Simulation summary

[r2SCAN] RbAlSiO4 [Pna21]: spontaneous polarisation = 2.7 μC/cm², switching barrier upper bound = 8.0 meV/atom, polar well depth upper bound = 8.0 meV/atom, ideal switching field upper bound = 59.6 MV/cm, non-polar reference's energy above the crystal = 8.0 meV/atom